## acid hydrolysis of the Al–Sb bond in the AlSb cluster model Al(OH)<sub>2</sub>(H<sub>2</sub>O)-SbH<sub>2</sub> by aqueous H<sub>3</sub>O⁺, hydrolysis reaction, 3 additional explicit waters, etchant concentration 1 mol/L
ωB97M-V/SMD//B3LYP-D4 results
remark: this method missed its lab check; includes the metal's uptake of water; the metal may hold too few waters
ΔG(TS1) relative to the separated reactants, Al-Sb bond breaking, 25 °C: 13.8 kJ/mol
Int free energy relative to the separate reactants at 25 °C (bond broken, no new non-water group on the metal): -21.6 kJ/mol
G<sub>rel</sub> of the 2nd TS (H transfer, 25 °C, reference: reactants at infinite separation): -13.0 kJ/mol
Gibbs free energy of the product complex relative to the separated reactants at 25 °C: -84.1 kJ/mol

## monoclinic HfO<sub>2</sub> in #14, pair made of barium at the hafnium position and the hydrogen interstitial, charge 0, spin 1/2, about C1 symmetry, nucleus: O with 1 O at 2.04 Å and 4 Hf at 2.12 to 2.77 Å, with the most spin
r2SCAN on HSE06 geometries results
remark: this charge is never the stable one; in a test radical the isotropic part was over 25% off the all-electron value
a<sub>iso</sub>(¹⁷O): -109 MHz
anisotropic ¹⁷O hyperfine coupling constant b (A∥ = a + 2b): -84.2 MHz